Calculated properties

PBEsol ΔSCF on r2SCAN+rVV10 geometries predicts that an N atom (in C8H20N3W; bonded to C and W; one of 2 alike) of the adsorbed product of the step N-W(NtBu)2(NMe2)* + NH3 → N-W(NtBu)2(NH2)* + HNMe2 (earlier: W(NtBu)2(NMe2)2 binds at N-H and loses NMe2 as HNMe2) on NH2- and NH-covered beta-phase Si3N4(0001) (6.0 and 6.0 per nm², respectively) (0.67 nm⁻² coverage) (remark: its lab check passed, but had no case like this; the product may have lower forms) has a N 1s BE (vs. E_vac of the adsorbate-free surface, one-point calibration to experiment) of 401.32 eV and a nitrogen 1s core-electron binding energy shift (ΔCEBE) from the same level in the substrate of 0.77 eV.